PBEsol on HSE06 geometries gives the indium–hydrogen complex (In_Hf–H_i) in monoclinic hafnium dioxide [P2_1/c] (charge +1, spin 1/2, about C1 symmetry, nucleus: In with 6 O at 2.07 to 2.33 Å, part of the defect, 2.51 Å from the atom with the most spin) (remark: the isotropic part lacks core polarization) an isotropic ¹¹⁵In hyperfine coupling a of -71.5 MHz and an axial ¹¹⁵In hyperfine coupling b (A∥ = a + 2b) of 2.38 MHz. DD-PBE0 on HSE06 geometries gives an interstitial nitrogen atom (N_i) in bixbyite indium sesquioxide [Ia-3] (charge +2, spin 1/2, about C1 symmetry, nucleus: In with 6 O at 2.09 to 2.27 Å, 2.6 Å from the atom with the most spin) (remark: the isotropic part lacks core polarization) an isotropic ¹¹⁵In hyperfine coupling a of 88.3 MHz and an axial ¹¹⁵In hyperfine coupling b (A∥ = a + 2b) of 3.35 MHz. r²SCAN on HSE06 geometries predicts that Mg on In's site next to P on In's site in zinc-blende InP [F-43m] (charge 0, spin 1/2, about C1 symmetry, nucleus: In with 4 P at 2.55 to 2.60 Å, 6.38 Å from the atom with the most spin) (remark: rough, as it's sensitive to the k-mesh; the isotropic part lacks core polarization; in a test radical the isotropic part was over 25% off the all-electron value) has an isotropic ¹¹⁵In hyperfine coupling a of 78.6 MHz and an axial ¹¹⁵In hyperfine coupling b (A∥ = a + 2b) of 3.92 MHz. r²SCAN on HSE06 geometries gives W on In's site in InGaZnO4 [P2/m] (Ga and Zn ordered in rows, charge +2, spin 1/2, on the In site with 6 O at a mean 2.19 Å, about Ci symmetry, nucleus: In with 6 O at 2.13 to 2.29 Å, 3.35 Å from the atom with the most spin, mean of 2 alike) (remark: sensitive to the k-mesh; the isotropic part lacks core polarization) an isotropic ¹¹⁵In hyperfine coupling a of 473 MHz and an axial ¹¹⁵In hyperfine coupling b (A∥ = a + 2b) of 5.06 MHz. PBEsol on HSE06 geometries gives Cd on Ga's site next to In on Ga's site in wurtzite GaN [P63mc] (charge +1, spin 1, about C1 symmetry, nucleus: In with 4 N at 2.10 to 2.12 Å, part of the defect, 5.15 Å from the atom with the most spin) (remark: the isotropic part lacks core polarization) an isotropic ¹¹⁵In hyperfine coupling a of -44.8 MHz and an axial ¹¹⁵In hyperfine coupling b (A∥ = a + 2b) of 1.69 MHz.